We ran r2SCAN meta-GGA on the recoil ejection of Al from the surface of Al(100) without adsorbates (kick 25° from the outward normal at a random open azimuth to the Al atom, which has 8 Al-Al bonds to the surface and is outermost, 1.27 nm² cell at 0 K) and found that its mean length of its Al-Al bonds to the surface (before the kick) is 2.83 Å, its q(Al) of the kicked atom (Bader partitioning, before recoil) is 0.03 e and its mean Bader charge ⟨q_Al⟩ of its bonding partners before the recoil is 0.00 e.
We ran RPBE on the L12 Al3Sc(111) / about 10 Å of melt-quenched TaN / L12 Al3Sc(111) junction (the lowest in energy of 3 small samples, listed from the bottom up, close-packed rows parallel, the two leads twinned) (remark: the same calculation in r2SCAN missed its lab check; a learned potential made the glass; the film has reacted with the leads) and found that its rigid work of separation at the weakest rigid cut is 2.12 J m-2, its work of separation with relaxation, at the weakest rigid cut is 1.96 J m-2, its rigid work of separation (between the lower Al3Sc and the TaN) is 3.26 J/m² and its rigid work of separation (between the TaN and the upper Al3Sc) is 4.68 J/m².
When the aqueous complexation reaction [TiO(OH)4]²⁻ + C2H4O3 = [TiO(C2H2O3)(OH)2]²⁻ + 2 H2O (ligand, in any protonation state: glycolate) is calculated with PBE0-D3(BJ)/SMD//B3LYP-D4 with 12 explicit outer waters (remark: not checked against measurements, and ωB97M-V/SMD's mean absolute error on binding constants is 1.8 log units), the logarithm of the equilibrium constant (log_10 K) at 25 °C is 12.7.
We ran optB88-vdW//r2SCAN+rVV10 on the reaction [C2H3O2]* + Ru(tmm)(CO)3 → [C2H3O2]Ru(tmm)(CO)2* + CO (Ru(tmm)(CO)3 = tricarbonyl(trimethylenemethane)ruthenium) at a full inhibitor layer of acetic acid (bound by AcOH + OH* → C2H3O2* + H2O; 6.7 per nm²) on amorphous HfO2 with 6.7×10¹⁴ OH/cm² (1.19 nm² supercell) (remark: not checked against measurements; an unconfirmed saddle; one patch of a glass that a learned potential made) and found that its transition-state energy relative to the separated reactants is 1.08 eV and its barrier height measured from the adsorbed state is 1.91 eV.
When the etch step (*N)2(*NH)Si(OH) + H2O(g) → (*N)2Si(OH)2···*NH2 (H2O adding across the Si-N back bond (to *NH), with a neighbouring group of the surface as the proton's relay) on β-Si3N4(0001) with 6.0 NH2 and 6.0 NH per nm² (1.50 nm² cell) is calculated with HSE06-D3(BJ)//r2SCAN+rVV10 with a ωB97M-V cluster correction (remark: not checked against measurements), the E_ads = E(surface + reactant) − E(surface) − E(reactant) is -0.52 eV and the reaction energy from separated reactants to product is 1.06 eV.
We ran rev-vdW-DF2 on cyclic CCH(O)CH2CH2CCHCHCH adsorbed on the Rh(111) surface and found that its net Bader charge of the adsorbate is -0.71 e, its work function change upon adsorption at one adsorbate per 1.01 nm² is -0.99 eV and its highest harmonic wavenumber of the adsorbate is 3060 1/cm.
When a F substitutional on O adjacent to a Li substitutional on Zn in monoclinic ZnGaInO4 [P2/m] (cations ordered, energetically most favourable configuration at each charge) is calculated with r2SCAN meta-GGA (remark: not checked against measurements), the Ω_rel at q = 0 is -1.8 Å³, the biaxial strain coefficient of the formation energy, (001) plane, tensile strain positive, charge state q = 0 is -29 meV/% and the formation energy change per unit tensile strain under [100] uniaxial stress, defect charge 0 is -11 meV/%.
We ran HSE06 (relaxed in HSE06) on an interstitial O2 molecule in amorphous Ga-Zn oxide (Ga:Zn = 1:5) (at a site beside a void where it rests at charge 0 as a triplet O2 molecule, with O bonded to no metal, and O bonded to Zn at 2.47 Å) (remark: a learned potential made the glass; not checked against measurements, and a related check on crystals missed; one site in one model; includes a lasting rearrangement of the glass) and found that its effective correlation energy U is -0.17 eV.
We ran ωB97X-D3(BJ) on gaseous SnS2⁻ (doublet, anion of: tin disulfide) and found that its harm. freq. (mode 1/3, ascending) is 124 1/cm, its harm. freq. (mode 2/3, ascending) is 407 1/cm and its harm. freq. (mode 3/3, ascending) is 435 1/cm.
We ran PBEsol on rescaled r2SCAN geometries on a self-supporting film (orientation (110), thickness 0.63 nm) of cubic AlRu [Pm-3m] (3 atomic layers thick, top surface covered by an ordered hydrogen overlayer at 7.9 atoms nm⁻²) (remark: not checked against measurements) and found that its adsorption energy per H atom relative to ½ H2 (negative = bound, no ZPE) is -0.92 eV.
When the gas-phase reaction Mo(iPrCp)2H2 + NH3 → Mo(iPrCp)2H(NH2) + H2 is calculated with transition-state theory on PBE0-D3(BJ) (remark: not checked against measurements; the barrier from the reactants' complex may be much higher), the log10 of the pseudo-first-order rate coefficient (s⁻¹) at 200 °C under 100 Pa of the co-reactant is -26.3, the log10 of the pseudo-first-order rate coefficient (s⁻¹) at 300 °C under 100 Pa of the co-reactant is -21.3 and the log10 of the pseudo-first-order rate coefficient (s⁻¹) at 400 °C under 100 Pa of the co-reactant is -17.7.
When Cu at the Σ7 (321)[-111] symmetric tilt grain boundary in bcc Mo (substitutional at a Mo site 1.8 Å from the GB plane, one solute per 0.93 nm²) is calculated with r2SCAN meta-GGA (remark: this method missed its lab check), the energy change on moving the solute from a substitutional site in bulk Mo to the segregation site is -0.85 eV.
We ran RPBE on the surface vacancy on fcc Cu(111) (ideal, unreconstructed surface) (remark: not checked against measurements) and found that its bulk-referenced formation energy is 0.72 eV.
We ran PBEsol ΔSCF on HSE06 geometries on an N atom (bonded to 3 Si at 1.70 to 1.84 Å; 1.7 Å from the defect's centre; 1.3 Å into the amorphous Si3N4 from the interface) at a Si dangling bond (backed by three N) (charge +1; 2.5 Å into the amorphous Si3N4 from the interface) in a stack of structural model 2 of the SiO2 film on Si3N4 (remark: atoms' shifts narrowly missed their lab check; one small model of the interface) and found that its ΔEB(N 1s) referenced to the average line position inside the a-Si3N4 layer without the defect is 1.58 eV, its N 1s binding energy shift due to initial-state effects, relative to the line averaged over the interior of the amorphous Si3N4 before the defect is introduced is 1.76 eV and its N 1s final-state shift, referenced to the mean peak position in the interior of the pristine amorphous Si3N4 is -0.18 eV.
When the reactant complex of the gas-phase reaction HfCpCl3 + Si(NH2)4 → Hf(NH2)Cl3 + Si(NH2)3(cyclo[CHCHCHCHCH]) (singlet; second reactant: a molecular model of an amino group; surface modeled: silicon nitride) is calculated with PBE0-D3(BJ)//ωB97X-D3(BJ) (remark: not checked against measurements), the relative enthalpy ΔH at 298 K (isolated reactants taken as zero) is -67.1 kJ mol⁻¹.
When one Pb atom on a substrate-free 1H-WSe2 single layer with an isolated Se vacancy in the upper atomic plane of Se (landing site when arriving from above, periodic 80-atom sheet) is calculated with HSE06+rVV10 on r2SCAN+rVV10 geometries, the top filled electronic level, measured from the vacuum level on the side where the atom sits is -5.17 eV and the lowest unoccupied eigenvalue aligned to the electrostatic vacuum potential on the atom's side is -4.21 eV.
When iPrOH adsorbed on bare Ta(110) (intact molecule, surface coverage 0.81 nm^-2) is calculated with r2SCAN+rVV10 (remark: at best metastable, as a reacted form is lower in r2SCAN+rVV10), the E_def,surf is 0.11 eV, the adsorbate strain energy (distortion/interaction analysis) is 0.11 eV, the interaction energy between the deformed adsorbate and the deformed surface is -1.57 eV and the adsorption energy contribution from nonlocal vdW correlation is -0.37 eV.
We ran r2SCAN+rVV10 on antipolar orthorhombic (Pbca) ZrO2 with La on 6.25% of the cation sites, Ga on 6.25% of the cation sites and compensating vacancies on 3.12% of the O sites (stress-free, one quasi-random Zr28La2Ga2O62 cell) (remark: not checked against measurements; the polar phase is strongly distorted) and found that its energy difference from the polar Pca2_1 phase, E − E(Pca2_1) is 0.0 meV per formula unit.
When one Ta atom on free-standing monolayer 1T-HfSe2 with two Se vacancies, one in each face and as close as they can be is calculated with RPBE on r2SCAN+rVV10 geometries (remark: the same calculation in r2SCAN+rVV10 missed its lab check; the empty opening is metastable), the E_bind at the most favourable binding site, free-atom reference, positive when bound is 5.00 eV, the energy at the penetration transition state, referenced to the free atom is -3.61 eV, the most favourable site energy, adatom on the perfect sheet taken as zero is -0.61 eV and the ΔETS for passing through the sheet (ref. adatom on pristine sheet) is 0.77 eV.
We ran rev-vdW-DF2 on *SiClOCH(CH2N(CH3)2)(CH3) → *SiOCH(CH2N(CH3)2)(CH3) + *Cl on δ-Ni2Si(100) (Ni-term., b < a < c) (remark: the barrier may be far too high, as the path may not begin at the reactant's lowest pose) and found that its dTS(Si-Cl), breaking bond is 2.84 Å, its abs(ν_imag) at the TS, rigid slab is 70 1/cm, its q_ads(TS), net Bader charge is 0.02 e and its ZPE(TS) − ZPE(reactant state) is -0.02 eV.
We ran ωB97M-V//ωB97X-D3(BJ) on the gas-phase dissociation Al(CF3)3⁺ (in loosely held pieces) → Al(CF3)2⁺ (rearranged) + CF3 (remark: not checked against measurements) and found that its reaction energy for dissociation at 0 K is 0.30 eV.
We ran rev-vdW-DF2 on CH2NH on tetragonal WSi2(112) with Si termination (remark: this method missed its lab check on binding energies) and found that its harmonic ΔG_ads at 200 °C, 10 Pa is -0.51 eV, its harmonic ΔG_ads at 300 °C, 10 Pa is -0.24 eV and its harmonic ΔG_ads at 400 °C, 10 Pa is 0.02 eV.
We ran RPBE on a single Pd adatom at a close-packed step on vicinal W(110) (remark: the same calculation in r2SCAN+rVV10 missed its lab check on barriers) and found that its energy barrier for adatom hops across the upper terrace is 0.443 eV, its ledge diffusion barrier, hopping at the foot of the step is 0.281 eV, its energy barrier for an adatom at the upper step edge to hop down to the lower terrace is 0.620 eV and its ESB for a descending hop (descent transition state relative to terrace transition state) is 0.289 eV.
We ran RPBE//r2SCAN+rVV10 on the ligand transfer F* + Si(CH3)4 → CH3* + SiF(CH3)3, which hands CH3 to a top Ti atom (originally bonded to 4 O and 2 F) on fluorinated anatase TiO2(101), with 10.3 F per nm² (1.16 nm² cell) (remark: r2SCAN+rVV10 missed its lab check on barriers) and found that its barrier height measured from the adsorbed state is 2.55 eV, its transition-state energy relative to the separated reactants is 2.78 eV, its reverse barrier from the adsorbed products is 2.07 eV and its max_(i<j) (Ej − Ei) along the reaction path, including desorption is 2.78 eV.
We ran r2SCAN meta-GGA on S substituting for Si at the metastable form of the coincidence interface of Si-terminated NiSi2(111) with O-terminated α-quartz SiO2(0001) (solute coverage 1 atom per 0.88 nm², 7:4 coincidence cell, 19.1° rotation, SiO2 strained 2.4% and 2.4%) (remark: not checked against measurements; an idealized interface, with no sites tried inside the SiO2; the partner has distorted; the clean interface may be only metastable; the two sides sheared, so it depends on the coverage; the fracture surfaces are metastable; the conductor would break within itself first; the bare oxygen-rich face may have a lower form) and found that its fracture-surface segregation energy of a substitutional solute relative to bulk NiSi2, solute on the NiSi2 side (negative if bound) is -3.67 eV.
When the gas-phase reaction cyclo[C(CH3)CH2CH2CH2CH] → cyclo[C(CH3)CHCH2CHCH] + H2 is calculated with optB88-vdW//PBE0-D3(BJ) (remark: the same calculation in ωB97M-V missed its lab check on main-group barriers), the ΔH‡(298 K), single step is 214.5 kJ mol⁻¹.
We ran RPBE//rev-vdW-DF2 on NiSi2(111)-Si surface carrying an atomic C adlayer (surface cell area 1.15 nm²) (remark: not checked against measurements; the surface itself rearranges; lies above a mixture of thinner and denser layers in rev-vdW-DF2; may be far too high, as forms that rebuild the surface were set aside) and found that its E_f per adsorbate at 5.2 nm⁻² (average, referenced to CH4(g) and H2(g)) is 3.00 eV.
When an O atom (neighbours Zn at 1.95 Å (which has 4 O), Zn at 2.00 Å (4 O), In at 2.20 Å (4 O), In at 2.23 Å (6 O); 3.61 Å from the defect) at an O vacancy (charge +1; the missing O was bonded to 2 In and 2 Zn; nearest metals In at 1.8 Å, Zn at 2.0 Å, In at 2.6 Å, Zn at 3.0 Å and Zn at 3.0 Å) in amorphous oxide of In and Zn in the atomic ratio 1:2 is calculated with r2SCAN meta-GGA (remark: a learned potential made the glass; this form is never the stable one in HSE06), the s-orbital spin population in the atom's PAW sphere is 0.004 electrons and the np↑ − np↓ within the atomic PAW sphere is 0.070 electrons.
When the gas-phase electron-impact dissociative ionization GeF4(NH3) + e⁻ → NH3⁺ + GeF4 + 2e⁻ is calculated with ωB97M-V//ωB97X-D3(BJ) (remark: not checked against measurements), the 0 K thermochemical limit for the reaction is 10.84 eV.
When an O atom (bonded to C, and to Ir of the surface) of intact adsorbed HCOOH on Ir(111)-(2×2) with 0.25 ML of O in fcc sites (adsorbed at an areal density of 0.98/nm²) is calculated with PBEsol ΔSCF on r2SCAN+rVV10 geometries, the Fermi-referenced O 1s XPS binding energy calibrated to a single measured peak is 532.20 eV.
We ran r2SCAN-D4//ωB97X-D3(BJ) on the process TiHF(g) + e⁻ → TiH(g) + F⁺(g) + 2e⁻ (remark: not checked against measurements) and found that its 0 K thermochemical limit for the reaction is 23.85 eV.
When Me-amd adsorbed on Al/Ni-terminated NiAl(110) precovered with 4.3 CN per nm² (0.94 nm² cell, Me-amd: N,N'-dimethylacetamidinate) is calculated with rev-vdW-DF2 (remark: this method missed its lab check on clean surfaces; the layer rearranges into a higher form than its reference, and a lower one may exist; the search may have missed a lower arrangement of the layer), the formation energy referenced to gas-phase CH4, NH3 and H2 is 2.93 eV and the coverage-induced change in adsorption energy from the clean surface (positive if weaker) is -0.25 eV.